the S_Mo defect in freestanding single-layer 2H-MoS₂ at −2% biaxial strain was studied in r²SCAN+rVV10 + SOC (remark: such values missed their lab check), where its transition level above valence band (+1/0) equals 0.01 eV, its transition level below conduction band (+1/0) equals 1.91 eV, its transition level relative to the vacuum level (+1/0) equals -6.02 eV, its transition level above valence band (0/-1) equals 1.27 eV, its transition level below conduction band (0/-1) equals 0.65 eV and its transition level relative to the vacuum level (0/-1) equals -4.76 eV.